First-principles data

GeSb2S2Te2 in R3m, ultrathin sheet, 1-layer-thick film | r²SCAN+rVV10 | ΔE_f: -0.1 eV/atom
hafnium(IV) telluride in P-3m1 | PET-OMAD-S (machine-learned potential) (remark: doubtful: it includes the strain energy of another functional's geometry) | ΔE_f: -0.8 eV/atom
NbAlTe4 in P2/m, ultrathin sheet, 1-layer-thick film | SCAN (remark: doubtful: it includes the strain energy of another functional's geometry) | ΔE_f: -0.3 eV/atom
MoZr3N4 in P-6m2 | MACE-MPA-0 (machine-learned potential) | ΔE_f: -1.3 eV/atom
orthorhombic tridymite (SiO2) in C2221 | DFT (PBEsol) | ΔE_f: -2.9 eV/atom; vs experiment: SiO2 (alpha quartz, P3121): formation enthalpy = -910.94 kJ/mol, or -3.1471 eV/atom
ZnAuP3 in C2/m | PET-OMAD-S (machine-learned potential) | ΔE_f: 0.0 eV/atom
Cr2Br3Cl3, ultrathin sheet | DFT (PBEsol) | ΔE_f: -1.1 eV/atom
HfSe in P-6m2 | DFT (r2SCAN) | ΔE_f: -1.3 eV/atom
Al2In2PSb3 in Pmm2 | DFT (PBEsol) | ΔE_f: -0.1 eV/atom
NbBiS2Se2 in Pm | DFT (LDA) (remark: doubtful: it includes the strain energy of another functional's geometry) | ΔE_f: -0.6 eV/atom
cotunnite-type calcium dihydride in Pnma | PET-OMat-S (machine-learned potential) | ΔE_f: -0.6 eV/atom; vs experiment: formation enthalpy = -188.7 kJ/mol (orthorhombic, 298 K)
lanthanum yttriate in P-3m1 | DFT (PBE) (remark: doubtful: it includes the strain energy of another functional's geometry) | ΔE_f: -3.5 eV/atom
AlGaB2N4 in P3m1 | optB88-vdW (remark: doubtful: it includes the strain energy of another functional's geometry) | ΔE_f: -0.9 eV/atom
cobalt sulfoantimonide in P213 | PET-OMat-S+D3(BJ) (machine-learned potential) | ΔE_f: -0.5 eV/atom
GaAlIn4N6 in Cm | DFT (PBE) | ΔE_f: -0.2 eV/atom
3C-SiC in F-43m | PET-OMat-S+D3(BJ) (machine-learned potential) | ΔE_f: -0.3 eV/atom; vs experiment: formation enthalpy = -62.7 kJ/mol (3C, 298 K)
Ga2Sc3AlB2N8 in C2 | rev-vdW-DF2 (remark: doubtful: it includes the strain energy of another functional's geometry) | ΔE_f: -1.1 eV/atom
Si2GeSn in P3m1 | AM05 (remark: doubtful: it includes the strain energy of another functional's geometry) | ΔE_f: 0.1 eV/atom
GaIn2ScO6 in R3 | DFT (PBEsol) | ΔE_f: -2.3 eV/atom
Co2CeSi2 in I4/mmm | DFT (r2SCAN) | ΔE_f: -0.7 eV/atom
NbTaAl2O8 in P2 | DFT (PBEsol) | ΔE_f: -3.0 eV/atom
Ta5Sb4 in I4/m | r²SCAN+rVV10 (remark: doubtful: it includes the strain energy of another functional's geometry) | ΔE_f: -0.2 eV/atom
YSc5N6 in P2/m | PET-MAD-S 1.6 (machine-learned potential) | ΔE_f: -2.2 eV/atom
L12 Co3Nb in Pm-3m | DFT (PBEsol) | ΔE_f: -0.2 eV/atom; vs experiment: Co3Nb (phase not stated): formation enthalpy = -14.1 kcal/mol (298 K)
TiGeO4 in I41/a | DFT (LDA) (remark: doubtful: it includes the strain energy of another functional's geometry) | ΔE_f: -2.7 eV/atom
Al2GaPAs2 in P1 | DFT (PBE) | ΔE_f: -0.5 eV/atom
TiBr2Cl2 in P2 | vdW-DF-cx | ΔE_f: -1.7 eV/atom
CuNiRu in I4mm | DFT (PBE) | ΔE_f: 0.2 eV/atom
AlInSc3N5 in R3m | DFT (r2SCAN) (remark: doubtful: it includes the strain energy of another functional's geometry) | ΔE_f: -1.5 eV/atom
ReSTe in P63mc, ultrathin sheet, 1-layer-thick film | DFT (PBE) (remark: doubtful: it includes the strain energy of another functional's geometry) | ΔE_f: 0.0 eV/atom
Pb4S2SeTe in R3m | DFT (r2SCAN) (remark: doubtful: it includes the strain energy of another functional's geometry) | ΔE_f: -0.6 eV/atom
CaAu2O4 in I41/a | MACE-MPA-0 (machine-learned potential) | ΔE_f: -1.2 eV/atom